First-principles data

RPBE run on Zn_3/TiN(111)-Ti (clean surface, Ti-terminated), lowest-energy isomer identified, without surface reaction (remark: the same calculation in r2SCAN+rVV10 missed its lab check; the slab's magnetism may be an artefact) finished: Eb = [n E_adatom/slab − E_cluster/slab − (n − 1) E_slab]/n = 0.08 eV, energy per atom above the bulk-metal reference = -0.55 eV, average energy per atom needed to remove all atoms of the cluster from the surface to vacuum as free atoms = 1.29 eV
PBEsol on HSE06 geometries run on α-quartz silica, P on the O site, charge 0, spin 1/2, about C1 symmetry, nucleus: O with 2 Si at 1.61 to 1.62 Å, 3.35 Å from the atom with the most spin finished: a_iso(¹⁷O) = -9.39 MHz, axial component of the ¹⁷O hyperfine tensor, (A∥ − A_iso)/2 = -1.78 MHz, eQV_zz/h at the ¹⁷O nucleus = -5.16 MHz, atomic spin population (Voronoi partitioning) = 0.023 electrons
r²SCAN run on glassy Ga2O3, O atom (bonded to 3 Ga; 3.31 Å from the defect) at an O vacancy holding one H (charge -1; as H on metal; the missing O was bonded to 3 Ga; nearest metals Ga at 1.8 Å, Ga at 1.9 Å, Ga at 2.4 Å, Ga at 3.3 Å and Ga at 3.6 Å) (remark: not checked against measurements; a learned potential made the glass; metals trap two of the electrons, and in HSE06 such forms are almost never as stable as charge +1; without the cell's charged background, about 0.2 eV higher per unit of positive charge; with the core hole its sign may differ) finished: O 1s binding energy shift in the initial-state approximation, relative to the O mean in the pristine film = 0.47 eV, initial-state O 1s core-level binding energy shift relative to the same atom in the defect-free structure = 0.22 eV
ωB97M-V//r²SCAN+rVV10 run on amorphous HfO2 with 6.7 OH/nm², reaction HfCp2Cl2 → HfC10H10Cl* + Cl* (HfCp2Cl2 = dichlorobis(cyclopentadienyl)hafnium), simulation cell cross-section 1.19 nm² (remark: r2SCAN+rVV10 missed its lab check on barriers; one patch of a glass that a learned potential made; the saddle covers only part of the step) finished: activation barrier from the adsorbed state = 1.22 eV, TS energy relative to separated reactants = -0.30 eV